First-principles data

- amorphous SiO2 surface model (OH coverage = 4.1 nm⁻²), band of the Mo-Cl stretch of Cl bonded to Mo (one mode per cell) at the reacting site after the step O-H* + (O)2MoCl3* → (O)3MoCl2* + HCl (earlier: MoCl5 binds at O-H and loses Cl as HCl, then the grafted group loses Cl as HCl to another O-H), 1.5 nm² supercell: rev-vdW-DF2 (remark: one small patch, and a learned potential made the glass; the product may have lower forms) mean length of the stretching bonds 2.248 Å
- gaseous MoH2Cl4, name: tetrachlorodihydridomolybdenum: PBE0-D3(BJ)//ωB97X-D3(BJ) (remark: not checked against measurements; the neutral has a lower form; this method's vertical and adiabatic electronic energies are in an impossible order, so at least one is poor) adiabatic electron affinity (the anion is rearranged) 3.96 eV
- pristine TiN(100) surface, reaction AlMe2(OiPr) → AlMe(OiPr)* + Me* (dissociative adsorption), surface cell area 1.16 nm²: r²SCAN+rVV10 (remark: its electronic state is in doubt) Bader charge of the reacting Ti atom at the transition state 1.94 e, Bader charge of the reacting Al atom at the transition state 2.42 e, Bader charge of the reacting C atom at the transition state -0.40 e
- wurtzite GaN (P63mc), manganese–aluminum defect pair (Mn_Ga–Al_Ga), charge +1, spin 3/2, about C1 symmetry, nucleus: Ga with 4 N at 1.93 to 2.00 Å, 3.19 Å from the atom with the most spin: HSE (remark: the isotropic part lacks core polarization) isotropic ⁶⁹Ga hyperfine coupling a 23.3 MHz, axial ⁶⁹Ga hyperfine coupling b (A∥ = a + 2b) 1.44 MHz
- second intermediate in the aqueous oxidation of the Ga-As bond of Ga(OH)2(H2O)-AsH2 (a cluster model of GaAs) by HO2⁻, 3 further explicit waters, etchant at 1 mol/L, multistep oxidation; at this point: with the bond whole and no new group other than water on the metal after the oxidant has split: ωB97M-V/SMD//B3LYP-D4 Ga-As Wiberg bond order (bond to the leaving group) 0.67, intrinsic atomic orbital charge on the central Ga 1.14 e, intrinsic atomic orbital charge on the leaving As 0.83 e
- vacuum-separated HfO2 (211) slab containing 5 cation planes and constructed from the antipolar orthorhombic structure (space group Pbca), HF adsorbed on both surfaces at 3 per 89 Å² each, indexed to lattice parameters 10.0, 5.2 and 5.0 Å: PBEsol on r²SCAN+rVV10 geometries (remark: not checked against measurements; sensitive to the arrangement of H) magnitude of the difference between its faces' vacuum levels 0.00 eV
- SiH(CH3)2(NH2) + NH3 → SiH(CH3)(NH2)2 + CH4 (gas-phase protonolysis): ωB97X-D3(BJ) Si-N distance (new bond in the first product) 1.72 Å, Si-N Mayer bond order (new bond in the first product) 1.18, Hirshfeld charge on the Si in the first product 0.41 e, H-C distance (new bond in the second product) 1.10 Å, H-C Mayer bond order (new bond in the second product) 1.00
- Ir(111) (clean surface), ordered monolayer of the carboxylic acid C12H24O3 (R-COOH → RCOO* + ½ H2, R = 11-hydroxyundecyl), 2-molecule cell, 4.49 molecules/nm²: BEEF-vdW on rev-vdW-DF2 geometries (remark: not checked against measurements) work function of the uncoated surface 5.72 eV
- a-InZnO (In:Zn = 2:1), In atom (bonded to 5 O at 2.07 to 2.18 Å), undefected host, quenched structure no. 3: HSE06 on r²SCAN geometries (remark: such values missed their lab check, which had only other elements; a learned potential made the glass; the sign means little, as η is near 1) quadrupole coupling C_Q of ¹¹⁵In 250 MHz
- the third transition state in the aqueous cleavage of the Si-N bond of Si(NH2)2(OH)-NHSiH3 (a cluster model of silicon nitride) by water, 2 further explicit waters, in pure water, associative path; at this point: H transfer: ωB97M-V/SMD//B3LYP-D4 Si-N Wiberg bond order (bond to the leaving group) 0.39, intrinsic atomic orbital charge on the central Si 1.77 e, intrinsic atomic orbital charge on the leaving N -0.93 e
- amorphous H12Si108 (a-Si:H, 10 at.% H), reaction Si-Si + H2S → Si-SH + H-Si of one molecule with one Si-Si bond, one 2.39 Å Si–Si′ bond selected for low TS energy, attacked Si with 4 Si nearest neighbors, leaving Si′ with 4, ∠Si–Si′–Si = 94°, 120°, 124° from this bond: r²SCAN on r²SCAN+rVV10 geometries (remark: the same calculation in r2SCAN+rVV10 missed its lab check on reaction energies; a learned potential made the glass; some cells of the glass have a lower form) reaction energy (from the free gas and the empty glass, negative if favourable) 0.34 eV
- short-circuited capacitor of tetragonal P4mm PbZr0.5Ti0.5O3(001) with Ir-terminated IrAl(001) electrodes, 16 cation planes thick, ending in (Zr,Ti)O2 below and PbO above, ordered alloy, CsCl-type IrAl strained to fit the film, abrupt single-domain model, polarized toward the top interface, at the interface that the polarization points away from: r²SCAN+rVV10 (remark: not checked against measurements; the electrode is strained by up to 5.7%) areal density of contacts from the film's O to the electrode's Ir 12.6 per nm², shortest length of contacts from the film's O to the electrode's Ir 2.05 Å, mean length of contacts from the film's O to the electrode's Ir 2.06 Å, areal density of contacts from the film's Zr to the electrode's Ir 12.6 per nm², shortest length of contacts from the film's Zr to the electrode's Ir 3.07 Å, mean length of contacts from the film's Zr to the electrode's Ir 3.08 Å
- 3C-SiC, manganese dopant on a silicon site, M_tot = 4 μ_B at q = -1, M_tot = 5 μ_B at q = -2: r²SCAN + one-dimensional multiphonon theory with HSE06 coupling (remark: one charge would lose its carrier to a band; from an extrapolated curve; other routes probably dominate; such values missed their lab check badly, and real capture can be far faster) direct multiphonon capture cross-section at 300 K (hole capture at charge -2) 1.3e-24 cm²
- bare (0001)-oriented Ru, band of the in-plane vibration of H bonded to three Ru (mixed with the bend of NH bonded to three Ru; 2 modes per cell) at the reacting site after the step NH2* → NH* + H* (earlier: NH2 is adsorbed alone), 1.0 nm² supercell: GGA-PBEsol (remark: not checked against measurements; the product may have lower forms) infrared intensity (per cell, field normal to the surface) 0.0 km/mol
- reaction Al(EtCp)(CH3)2* → Al(EtCp)(CH3)* + CH3* on Al-terminated NiAl(100): harmonic transition-state theory on optB88-vdW//rev-vdW-DF2 (remark: the same calculation in rev-vdW-DF2 missed its lab check on barriers; an adsorbate's ring lies on the surface, and has nearly left its metal) log10 of the forward rate constant in s⁻¹ (200 °C) 8.3, log10 of the forward rate constant in s⁻¹ (300 °C) 9.1, log10 of the forward rate constant in s⁻¹ (400 °C) 9.8, log10 of the backward rate constant in s⁻¹ (300 °C, per site at unit coverages) 5.6
- a free-standing (-111) film of 6 cation layers cut from monoclinic (P21/c) ZrO2, bare, doped with 1 Nb for Zr and 1 N for O per 44 Å² cell, dopants in the outermost cation layer: r²SCAN+rVV10 (remark: not checked against measurements; the k-mesh can miss a band edge) ionisation energy (face near the dopants) 6.70 eV, ionisation energy (far face) 6.84 eV, electron affinity (face near the dopants) 3.12 eV, electron affinity (far face) 3.27 eV, calculated band gap (counting any surface states) 3.57 eV